DFT results

| Crystal | Symmetry | System | Theory | Remark | Result |
|---|---|---|---|---|---|
| 4H-SiC | P63mc | vanadium (V, which isn't a vacancy) on Si's site next to interstitial F, 4H polytype, charge -2, spin 1, on the hexagonal site of Si, about Cs symmetry, nucleus: C with 3 Si at 1.81 to 1.88 Å and 1 V at 2.08 Å, 2.08 Å from the atom with the most spin, mean of 3 alike | r²SCAN on HSE06 geometries | - | net spin within the atom's Voronoi cell -0.012 electrons |
| m-HfO2 | - | Y_{Hf}-Lu_{Hf} complex, charge -1, spin 1/2, about C1 symmetry, nucleus: Hf with 7 O at 2.04 to 2.26 Å, 3.91 Å from the atom with the most spin | DD-PBE0 on HSE06 geometries | this charge is never the stable one | net spin within the atom's Voronoi cell -0.001 electrons |
| HfZrO4 | Pc | Si on Hf's site next to Sr on Hf's site, polar orthorhombic phase, Hf and Zr in alternate (001) planes, charge -1, spin 1/2, about C1 symmetry, nucleus: Hf with 7 O at 2.07 to 2.21 Å, 2.14 Å from the atom with the most spin | HSE06 hybrid DFT | this charge is never the stable one | net spin within the atom's Voronoi cell -0.008 electrons; atomic p spin population ρp (PAW sphere) -0.001 electrons; d contribution to the site's PAW-sphere spin magnetisation -0.008 electrons |
| alpha-quartz SiO2 | P3221 | S on O's site next to interstitial H, charge 0, spin 1/2, about C1 symmetry, nucleus: S with 2 Si at 2.08 to 2.09 Å and 1 H at 2.21 Å, part of the defect, 2.21 Å from the atom with the most spin | PBEsol on HSE06 geometries | this charge is never the stable one | net spin within the atom's Voronoi cell 0.167 electrons |
| Ge | - | Ti_{i}, at the measured lattice, charge +2, spin 1, about C3v symmetry, nucleus: Ge with 4 Ge at 2.44 to 2.45 Å, 6.18 Å from the atom with the most spin, mean of 3 alike | HSE06 hybrid DFT | - | net spin within the atom's Voronoi cell 0.002 electrons; s-projected spin magnetization within the atom's PAW sphere 0.001 electrons; atomic p spin population ρp (PAW sphere) 0.001 electrons |
| A-La2O3 | - | Bi_{La}, charge +1, spin 1/2, about C3v symmetry, nucleus: La with 7 O at 2.38 to 2.75 Å, 5.32 Å from the atom with the most spin, mean of 3 alike | PBEsol on HSE06 geometries | this charge is never the stable one | net spin within the atom's Voronoi cell 0.004 electrons |
| monoclinic ZrO2 | - | O_{i}-Cl_{O} complex, charge -2, spin 1/2, on the O site with 3 Zr at a mean 2.09 Å, about C1 symmetry, nucleus: Zr with 6 O at 2.11 to 2.28 Å and 1 Cl at 2.48 Å, with the most spin | DD-PBE0 on HSE06 geometries | - | net spin within the atom's Voronoi cell 0.411 electrons |
| diamond cubic Si | Fd-3m | Au on Si's site next to Sn on Si's site, charge +1, spin 1, about C3v symmetry, nucleus: Au with 3 Si at 2.42 Å and 1 Sn at 2.70 Å, part of the defect and with the most spin | r²SCAN on HSE06 geometries | the ground state is unsure | net spin within the atom's Voronoi cell 0.292 electrons |
| zircon-type HfSiO4 | - | Vac_{O}-B_{Si} complex, charge +2, spin 1/2, about Cs symmetry, nucleus: Hf with 8 O at 2.10 to 2.31 Å, 4.07 Å from the atom with the most spin | DD-PBE0 on HSE06 geometries | - | net spin within the atom's Voronoi cell 0.002 electrons |
| O1 Zn1 | - | In_{Zn}-Cu_{Zn} complex, charge +1, spin 1/2, about C1 symmetry, nucleus: Cu with 4 O at 1.91 to 2.14 Å, part of the defect and with the most spin | PBEsol on HSE06 geometries | - | net spin within the atom's Voronoi cell 0.579 electrons |
| α-Al2O3 | R-3c | Y_{Al}-Ca_{Al} complex, charge 0, spin 1/2, about C1 symmetry, nucleus: O with 2 Al at 1.84 to 1.91 Å, 1 Y at 2.10 Å and 1 Ca at 2.23 Å, 2.26 Å from the atom with the most spin | r²SCAN on HSE06 geometries | - | net spin within the atom's Voronoi cell 0.270 electrons |
| Ga1 P1 | - | Zr_{Ga}, charge -1, spin 1, about Td symmetry, nucleus: P with 4 Ga at 2.35 to 2.37 Å, 4.53 Å from the atom with the most spin, mean of 12 alike | HSE06 hybrid DFT | - | net spin within the atom's Voronoi cell 0.008 electrons; atomic p spin population ρp (PAW sphere) 0.002 electrons |